OFR2 predicts that tetragonal HfTiPt9In (I4/mmm) (remark: doubtful: it includes the strain energy of another functional's geometry) has an energy of mixing from Ti2Pt9In and Hf2Pt9In in the P4/mmm structure of 5.680 meV/atom.